Task: estimate the transition-state theory on r2SCAN+rVV10 (no better than guessing on published processes) result for the initial uptake of bis(ethylcyclopentadienyl)ruthenium after the inhibitor aniline (100 Pa; a layer with a one-molecule gap in each cell wherever it stays) on bare Ru(0001) vs. amorphous Si$_3$N$_4$ (4.3 nm⁻² NH$_2$, 4.3 nm⁻² NH) (precursor at 10 Pa) (remark: this method missed its lab check on sticking probabilities; first steps on ideal surfaces, not a film's selectivity; one patch of a glass that a learned potential made; the slab has a lower form; this approach missed its lab check on selectivity; uptake on Ru(0001) may be too high; uptake on Si3N4 is rough).
Answer: orders of magnitude by which uptake on Ru(0001) is faster than on Si$_3$N$_4$ at 150 °C 24.2, orders of magnitude by which uptake on Ru(0001) is faster than on Si$_3$N$_4$ at 250 °C 20.6 and orders of magnitude by which uptake on Ru(0001) is faster than on Si$_3$N$_4$ at 350 °C 18.1